Computed values

amorphous Ga2O3, Ga atom (neighbours O at 1.86, 1.91, 1.91 and 1.92 Å; nearest metal Ga at 2.82 Å; 1.78 Å from the defect) at an O vacancy holding one H (charge 0; as H on metal; the missing O was bonded to 3 Ga; nearest metals Ga at 1.4 Å, Ga at 1.8 Å, Ga at 2.6 Å, Ga at 3.4 Å and Ga at 3.5 Å)
functional: LAK on r2SCAN geometries
remark: a learned potential made the glass; this form is never the stable one in HSE06
s-like net spin within the atom's PAW radius: 0.017 electrons
spin-up minus spin-down p occupancy of the atom's PAW sphere: 0.030 electrons
d-orbital spin population in the atom's PAW sphere: 0.019 electrons

amorphous Ga-Zn oxide (Ga:Zn = 1:1), O atom (neighbours Ga at 1.81 Å (which has 3 O), Zn at 1.88 Å (4 O), Zn at 1.93 Å (5 O); 2.7 Å from the defect) at an O vacancy holding one H (charge 0; as H on metal; the missing O was bonded to 2 Ga and 1 Zn; nearest metals Zn at 1.8 Å, Ga at 1.9 Å, Zn at 2.5 Å, Ga at 2.8 Å and Ga at 3.3 Å)
functional: HSE06 on r2SCAN geometries
remark: a learned potential made the glass; this form is never the stable one in HSE06
s-like net spin within the atom's PAW radius: 0.006 electrons
spin-up minus spin-down p occupancy of the atom's PAW sphere: 0.052 electrons